Task: estimate the r2SCAN+rVV10 with HSE06 band edges result for NbRh$_3$(100) on GaSb(100) (remark: this method failed a lab check: a barrier's change between two metals on one substrate).
Answer: electron barrier height 0.542 eV and hole barrier height 0.0726 eV